DFT results

r2SCAN run on tetragonal AuAg2Zn [I4/mmm], at the lattice parameters of AuCu2Zn finished: bulk resistivity × MFP, basal plane = 7.920 10⁻¹⁶ Ω m², ρλ along the c-axis = 7.320 10⁻¹⁶ Ω m²
LDA run on tetragonal NiAuIn4 [P4/mmm] finished: mean atomic volume = 20.5 Å³/atom
PET-OMAD-S (machine-learned potential) run on orthorhombic LiSrP [Cmcm] finished: θD from elastic constants = 390.1 K
N12 run on tetragonal FrRbK2OI2 [I4mm] finished: electron effective mass m* = 0.33 m0
MACE-MPA-0 (machine-learned potential) run on monoclinic InGa3P3Sb [Pm] finished: softest optical mode frequency at q = 0 (negative if unstable) = 49.83 cm-1
PBEsol run on trigonal AlSiO3 [P-31m], at the lattice parameters of InSiO3 finished: computed smallest direct gap = 2.450 eV
LDA run on trigonal Zr2SSeTe2 [P3m1] finished: mean atomic volume = 25.3 Å³/atom
HSE06 run on orthorhombic SrPtH4 [Immm] finished: computed electronic band gap = 2.43 eV
HSE06 run on cubic LiAt [F-43m] finished: computed smallest direct gap = 4.071 eV
optB88-vdW run on monoclinic ordered Mo1.5W1.5Pt [C2] (remark: doubtful: it includes the strain energy of another functional's geometry) finished: Mo3Pt–W3Pt mixing energy (P2/m endmembers as reference) = 0.301 meV/atom
PET-OMAD-S (machine-learned potential) run on Sr2AuP [R3m] finished: ΔHf = -0.82 eV per atom
r2SCAN-L run on full-Heusler MnCo2Al, (001) in-plane biaxial strain of +1.6%, no out-of-plane cell relaxation finished: N(E) within ~0.2 eV of EF = 0.586 states/eV per atom, mean Fermi speed = 1.733 10⁵ m/s, spin polarization near the Fermi level = 57.96 %, largest local spin magnetic moment μ_spin = 2.798 μB, strain energy = 7.412 meV/atom, mean biaxial stress (tension positive) = 6.452 GPa